{"formula": "P21/c monoclinic phase of ZrO2 with Y dopants on 3.12% of cation sites and Ta co-dopants on 3.12%", "case": "stress-free, one quasi-random Zr30YTaO64 cell", "xc": "r2SCAN", "remark": "not checked against measurements", "relative energy (polar Pca2_1 phase = 0) [meV per formula unit]": -47.3}
{"formula": "antipolar orthorhombic (Pbca) ZrO2 with Si on 12.5% of the cation sites, with the dopants filling adjacent cation planes in turn, normal to the polar phase's a axis", "case": "stress-free, Zr28Si4O64 cell", "xc": "r2SCAN+rVV10", "remark": "not checked against measurements", "relative energy (polar Pca2_1 phase = 0) [meV per formula unit]": 46.9}